DFT results

We ran DFT-LDA on a (10-10)-oriented surface of Mg3Y3Zn2Al intermetallic (P-62m) (d_slab = 13.1 Å) and found that its DOS within ~0.2 eV of E_F is 0.864 states/eV per atom. When β-SrCN2 (R-3m) is calculated with r2SCAN+SOC, the calculated energy gap is 3.51 eV. When the (110) surface of Zr2MnCu (P4/mmm) (6.8 Å film) is calculated with HSE, the DOS within ~0.2 eV of E_F is 0.650 states/eV per atom. When Si substituting for As in AsNbO4 (P-1) (1 out of 6) is calculated with r²SCAN, the calculated largest eigenvalue gap in the neighborhood of the Fermi level is 1.608 eV and the calculated E_gap (HOMO-LUMO) is 1.608 eV.